- SnGeSiN4 (Imma, No. 74): PET-OMat-S (machine-learned potential) shear modulus (Hill average) 160.2 GPa, Young's modulus (Hill average) 383.0 GPa, Poisson's ratio (Hill average) 0.196, Vickers hardness (empirical estimate) 24.19 GPa, longitudinal speed of sound in a polycrystal 8.323 km/s, transverse speed of sound in a polycrystal 5.121 km/s
- LaVO4 (I41/a), started as I41/a: PET-OMAD-S (machine-learned potential) shear modulus (Hill average) 17.80 GPa, Young's modulus (Hill average) 50.90 GPa, energy relative to the I41/amd structure 46.90 meV/atom, Poisson's ratio (Hill average) 0.430, longitudinal speed of sound in a polycrystal 5.277 km/s, transverse speed of sound in a polycrystal 1.853 km/s
- Y3AlIn2O9 (Cc): DFT (PBEsol) shear modulus (Hill average) 70.04 GPa, Young's modulus (Hill average) 183.5 GPa, highest zone-centre vibration of the computed cell 669.1 cm⁻¹, energy of mixing from YInO3 and YAlO3 in the P63cm structure -6.388 meV/atom, Poisson's ratio (Hill average) 0.310, longitudinal speed of sound in a polycrystal 6.697 km/s
- orthorhombic Cu2GeSe3 (Imm2): PET-OMAD-S (machine-learned potential) shear modulus (Hill average) 23.96 GPa, Young's modulus (Hill average) 64.31 GPa, Poisson's ratio (Hill average) 0.342, longitudinal speed of sound in a polycrystal 4.181 km/s, transverse speed of sound in a polycrystal 2.047 km/s, elastic Debye temperature 247.6 K; vs experiment: longitudinal speed of sound = 4.02 km/s (298 K, ultrasonic), transverse speed of sound = 2.41 km/s (298 K, ultrasonic), Debye temperature = 168 K
- HgCN2 (R-3m): DFT (PBEsol) shear modulus (Hill average) 12.03 GPa, Young's modulus (Hill average) 34.53 GPa, Poisson's ratio (Hill average) 0.435, longitudinal speed of sound in a polycrystal 3.832 km/s, transverse speed of sound in a polycrystal 1.296 km/s, elastic Debye temperature 182.3 K
- CaCdZnO3 (P2_1/m, No. 11): PET-OMAD-S (machine-learned potential) shear modulus (Hill average) 51.04 GPa, Young's modulus (Hill average) 136.3 GPa, Poisson's ratio (Hill average) 0.336, longitudinal speed of sound in a polycrystal 5.783 km/s, transverse speed of sound in a polycrystal 2.876 km/s, elastic Debye temperature 420.6 K
- Na2BaSnO4 (I-42m, No. 121): MACE-MPA-0+D3(BJ) (machine-learned potential) shear modulus (Hill average) 23.05 GPa, Young's modulus (Hill average) 61.40 GPa, elastic constant C11 133.8 GPa, elastic constant C12 39.28 GPa, elastic constant C13 43.51 GPa, elastic constant C33 62.99 GPa
- ScMnCo4 (F-43m, No. 216): SevenNet-0 (machine-learned potential) shear modulus (Hill average) 43.84 GPa, Young's modulus (Hill average) 119.9 GPa, elastic constant C11 190.0 GPa, elastic constant C12 131.1 GPa, elastic constant C44 57.22 GPa, Poisson's ratio (Hill average) 0.367
- Rh2Co4AlGa5 (I4/mmm): SevenNet-l3i5 (machine-learned potential) shear modulus (Hill average) 44.40 GPa, Young's modulus (Hill average) 123.6 GPa, elastic constant C11 259.0 GPa, elastic constant C12 124.8 GPa, elastic constant C13 179.8 GPa, elastic constant C33 237.9 GPa
- BaPdZn3 (I4mm): PET-OMAD-S (machine-learned potential) shear modulus (Hill average) 17.87 GPa, Young's modulus (Hill average) 48.41 GPa, elastic constant C11 81.11 GPa, elastic constant C12 30.76 GPa, elastic constant C13 49.71 GPa, elastic constant C33 80.58 GPa
- BaGe2O5 (P-1): rigid-ion Morse (force field) shear modulus (Hill average) 61.99 GPa, Young's modulus (Hill average) 154.1 GPa, highest zone-centre vibration of the computed cell 886.8 cm⁻¹, Poisson's ratio (Hill average) 0.243, longitudinal speed of sound in a polycrystal 5.501 km/s, transverse speed of sound in a polycrystal 3.204 km/s
- Cs2Mg2AsSb (P4mm): PET-MAD-S 1.6 (machine-learned potential) shear modulus (Hill average) 15.16 GPa, Young's modulus (Hill average) 36.41 GPa, elastic constant C11 49.47 GPa, elastic constant C12 4.19 GPa, elastic constant C13 12.67 GPa, elastic constant C33 27.67 GPa
- ZrTiPt (P4/nmm): EAM (force field) shear modulus (Hill average) 28.12 GPa, Young's modulus (Hill average) 78.88 GPa, elastic constant C11 150.9 GPa, elastic constant C12 137.1 GPa, elastic constant C13 129.3 GPa, elastic constant C33 134.6 GPa
- Pt2SO (Fmmm): PET-OMAD-S (machine-learned potential) shear modulus (Hill average) 31.39 GPa, Young's modulus (Hill average) 87.96 GPa, highest zone-centre vibration of the computed cell 524.7 cm⁻¹, energy of mixing from PtS and PtO in the P42/mmc structure 63.20 meV/atom, Poisson's ratio (Hill average) 0.401, longitudinal speed of sound in a polycrystal 3.985 km/s
- ordered CuAlS0.5Se1.5 (C2, No. 5): PET-OMAD-S+D3(BJ) (machine-learned potential) shear modulus (Hill average) 27.16 GPa, Young's modulus (Hill average) 73.26 GPa, Poisson's ratio (Hill average) 0.349, longitudinal speed of sound in a polycrystal 4.976 km/s, transverse speed of sound in a polycrystal 2.398 km/s, elastic Debye temperature 296.8 K
- Ag2B (Immm, No. 71): PET-MAD-S 1.6 (machine-learned potential) shear modulus (Hill average) 21.89 GPa, Young's modulus (Hill average) 61.25 GPa, highest zone-centre vibration of the computed cell 300.1 cm⁻¹, Poisson's ratio (Hill average) 0.399, longitudinal speed of sound in a polycrystal 3.902 km/s, transverse speed of sound in a polycrystal 1.601 km/s
- TaMo3Au2 (Amm2, No. 38): PET-OMat-S (machine-learned potential) shear modulus (Hill average) 30.40 GPa, Young's modulus (Hill average) 86.81 GPa, highest zone-centre vibration of the computed cell 213.3 cm⁻¹, Poisson's ratio (Hill average) 0.428, longitudinal speed of sound in a polycrystal 4.101 km/s, transverse speed of sound in a polycrystal 1.458 km/s
- CAS2 (P-3, No. 147): rigid-ion Morse (force field) shear modulus (Hill average) 50.29 GPa, Young's modulus (Hill average) 131.2 GPa, elastic constant C11 198.3 GPa, elastic constant C12 98.04 GPa, elastic constant C13 59.61 GPa, elastic constant C33 184.2 GPa; vs experiment: CaAl2Si2O8 (Ca-feldspar, P-1): Young's modulus = 99 GPa; CaAl2Si2O8 (anorthite, P-1): shear modulus = 40 GPa (298 K, average over crystal directions)
- Li2CdSiSe2Te2 (C2): SevenNet-0 (machine-learned potential) shear modulus (Hill average) 7.88 GPa, Young's modulus (Hill average) 21.54 GPa, Poisson's ratio (Hill average) 0.367, longitudinal speed of sound in a polycrystal 2.962 km/s, transverse speed of sound in a polycrystal 1.357 km/s, elastic Debye temperature 150.8 K
- YZrNi4Ga2 (P-6m2): MACE-MPA-0 (machine-learned potential) shear modulus (Hill average) 55.50 GPa, Young's modulus (Hill average) 143.7 GPa, elastic constant C11 206.9 GPa, elastic constant C12 95.40 GPa, elastic constant C13 70.21 GPa, elastic constant C33 172.3 GPa
- YGaSe2 (R-3m, No. 166): PET-OMat-S (machine-learned potential) shear modulus (Hill average) 24.18 GPa, Young's modulus (Hill average) 59.77 GPa, elastic constant C11 72.75 GPa, elastic constant C12 19.37 GPa, elastic constant C13 24.02 GPa, elastic constant C33 59.55 GPa
- RbK2TlCl4 (P2/m, No. 10): DFT (PBEsol) shear modulus (Hill average) 9.02 GPa, Young's modulus (Hill average) 23.38 GPa, Poisson's ratio (Hill average) 0.295, longitudinal speed of sound in a polycrystal 3.057 km/s, transverse speed of sound in a polycrystal 1.648 km/s
- Ba2AsCl (P4/mmm, No. 123): DFT (PBEsol) shear modulus (Hill average) 19.90 GPa, Young's modulus (Hill average) 49.99 GPa, elastic constant C11 55.33 GPa, elastic constant C12 29.43 GPa, elastic constant C13 9.36 GPa, elastic constant C33 104.1 GPa
- ordered Mg0.75Zn0.25Se0.75Te0.25 (Pm, No. 6): PET-OMat-S (machine-learned potential) shear modulus (Hill average) 16.55 GPa, Young's modulus (Hill average) 44.10 GPa, Poisson's ratio (Hill average) 0.333, longitudinal speed of sound in a polycrystal 4.188 km/s, transverse speed of sound in a polycrystal 2.097 km/s, elastic Debye temperature 231.4 K